| compound | space group | system | method | result |
|---|---|---|---|---|
| MnP-type zirconium monotelluride | Pnma, #62 | - | HISS | density of states within about 0.4 eV of the Fermi energy 0.334 states/eV per atom |
| KS<sub>8</sub> | I-4m2, #119 | - | MS-B86bl | density of states within about 0.4 eV of the Fermi energy 0.550 states/eV per atom |
| SrCdCu<sub>4</sub>O<sub>6</sub> | Pmm2, #25 | ε<sub>biax</sub> = +2.4% in the (001) plane | rMS-RPBEl | density of states within about 0.4 eV of the Fermi energy 0.301 states/eV per atom |
| Hf<sub>2</sub>MoC<sub>3</sub> | C2/m, #12 | - | r²SCAN | density of states within about 0.4 eV of the Fermi energy 0.224 states/eV per atom; maximum phonon frequency at Γ (simulation cell) 694.9 cm^-1 |
| Zr3TiSe2Te6 | P2/m | -1% biaxial strain in the (001) plane | r2SCAN+D3(BJ) | density of states within about 0.4 eV of the Fermi energy 0.297 states/eV per atom; strain energy 1.280 meV atom⁻¹; ⟨σ<sub>∥</sub>⟩ (tension positive) -0.689 GPa |
| La<sub>2</sub>CuAuZn<sub>4</sub>SnGe | Amm2, #38 | - | r²SCAN | density of states within about 0.4 eV of the Fermi energy 0.375 states/eV per atom; maximum phonon frequency at Γ (simulation cell) 244.6 cm^-1; enthalpy of mixing ΔH<sub>mix</sub> from the Amm2 end members La<sub>2</sub>CuAuZn<sub>4</sub>Ge<sub>2</sub> and La<sub>2</sub>CuAuZn<sub>4</sub>Sn<sub>2</sub> -2.091 meV atom⁻¹ |
| trititanium aluminide | Fmmm, #69 | - | SCAN | density of states within about 0.4 eV of the Fermi energy 1.018 states/eV per atom |
| Co4Ni4AsP3 | I4mm | at 2.5 GPa | GGA-PBEsol | density of states within about 0.4 eV of the Fermi energy 0.388 states/eV per atom |
| Cr3Si-type Nb<sub>3</sub>Rh | - | - | LDA | density of states within about 0.4 eV of the Fermi energy 0.910 states/eV per atom |
| HfMoGe | Pnma, #62 | ε<sub>biax</sub> = +1.5% in the (100) plane | HISS | density of states within about 0.4 eV of the Fermi energy 0.292 states/eV per atom; strain energy 7.387 meV atom⁻¹; ⟨σ<sub>∥</sub>⟩ (tension positive) 4.778 GPa |
| Ca2LaInO | P4/mmm | - | GGA-PBEsol | density of states within about 0.4 eV of the Fermi energy 0.342 states/eV per atom; maximum phonon frequency at Γ (simulation cell) 306.1 cm^-1 |
| BaAuAgGe2 | F222 | - | GGA-PBEsol | density of states within about 0.4 eV of the Fermi energy 0.387 states/eV per atom |